Calculated properties

tetragonal Ga₂GeSe (space group I4̄2d) by HISS -> directional harmonic mean hole mass ⟨1/mh*⟩⁻¹ 0.179 m₀, VRH shear modulus G 39.94 GPa, VRH Young's modulus 99.34 GPa, stiffness matrix element C11 100.5 GPa, stiffness matrix element C12 48.69 GPa, stiffness matrix element C13 44.42 GPa